PBEsol gives the band of the O-H stretch of OH bonded to Si (one mode per cell) at the reacting site after the step O-H* + O-HfI3* → (O)2HfI2* + HI (earlier: HfI4 binds at O-H and loses I as HI) on amorphous SiO2 with 4.1 OH/nm² (cell area 1.5 nm²) (remark: one small patch, and a learned potential made the glass; the product may have lower forms) a mean length of the stretching bonds of 0.973 Å.
PBEsol predicts that the band of the antisymmetric N-H stretch of NH2 bonded to Si (one mode per cell) at the reacting site before the step N-H* + N-Hf(NH2)3* → (N)2Hf(NH2)2* + NH3 (earlier: HfCl4 binds at N-H and loses Cl as HCl, then NH3 replaces the grafted group's Cl with NH2, releasing HCl (three times)) on β-Si3N4(0001) with 6.0 NH2/nm² and 6.0 NH/nm² (cell area 1.5 nm²) has a mean length of the stretching bonds of 1.023 Å.
rev-vdW-DF2 gives the band of the antisymmetric C-H stretch of CH3 bonded to N (2 modes per cell) at the reacting site before the step NMe2* → MeN=CH2* + H* (earlier: NMe2 is adsorbed alone) on bare Mo(110) (1.1 nm² cell) a mean length of the stretching bonds of 1.107 Å.
r²SCAN+rVV10 gives the band of the Al-O stretch of OH bonded to two Al (one mode per cell) at the reacting site before the step O-HfCl3* + H2O → O-HfCl2(OH)* + HCl (earlier: HfCl4 binds at O-H and loses Cl as HCl) on hydroxylated α-Al2O3(0001), with 15.3 bridging OH per nm² (1.4 nm² cell) a mean length of the stretching bonds of 1.801 Å and a Cartesian force constant between the bond's two atoms (along the bond) of 11.8 eV/Å².
r²SCAN+rVV10 gives the band of the symmetric C-H stretch of CH2 bonded to two C (one mode per cell) at the reacting site after the step Si-H* + Ru(EtCp)(dmpd) → Si-Ru(EtCp)* + Hdmpd (dmpd = 2,4-dimethylpentadienyl) on Si(100)-(2×1), with one H on each dimer atom (1.2 nm² cell) (remark: the product may have lower forms) a mean length of the stretching bonds of 1.100 Å and a Cartesian force constant between the bond's two atoms (along the bond) of 28.0 eV/Å².
r²SCAN+rVV10 predicts that the band of the symmetric C-H stretch of CH2 bonded to N and Ru (mixed with the symmetric C-H stretch of CH3 bonded to N; one mode per cell) at the reacting site after the step NMe2* → MeN=CH2* + H* (earlier: NMe2 is adsorbed alone) on pristine Ru(0001) (cell area 1.0 nm²) (remark: the product may have lower forms) has a mean length of the stretching bonds of 1.100 Å, a Cartesian force constant between the bond's two atoms (along the bond) of 27.9 eV/Å² and a share of the named motion in the band of 75 %.
rev-vdW-DF2 gives the band of the Si-O stretch of OH bonded to Si (2 modes per cell) at the reacting site after the step O-H* + MoO2Cl2 → O-MoO2Cl* + HCl on Si0.5Ge0.5(100) in which the dimer Si carries OH and the dimer Ge carries H, alternating sides along the row (cell area 1.2 nm²) (remark: one random arrangement of the alloy; the product may have lower forms) a mean length of the stretching bonds of 1.665 Å.
rev-vdW-DF2 predicts that the band of the antisymmetric Si-C stretch of CH3 bonded to Si (mixed with the rock of CH3 bonded to Si; one mode per cell) at the reacting site after the step S-H* + SiMe3(NMe2) → S-SiMe3* + HNMe2 on H2S/zb-ZnS(110) (one molecule per top-layer Zn, 1/3 dissociated into SH and H) (cell area 1.2 nm²) (remark: the product may have lower forms) has a mean length of the stretching bonds of 1.868 Å.